Calculated properties

We ran r2SCAN ΔSCF on a Zn atom (neighbours O at 1.89, 1.92, 1.98 and 2.06 Å; nearest metal Zn at 3.00 Å; 2.43 Å from the defect) at interstitial H (charge +1; as a hydroxyl; nearest metals Ga at 2.3 Å, Zn at 2.4 Å, Ga at 2.4 Å, Ga at 2.6 Å and Zn at 2.7 Å) in a-Ga-Zn-O (cation ratio Ga:Zn = 1:2) (remark: not checked against measurements; a learned potential made the glass; without the cell's charged background, about 0.2 eV higher per unit of positive charge) and found that its Zn 2p core-level binding energy shift relative to the Zn average in the defect-free film is 0.12 eV.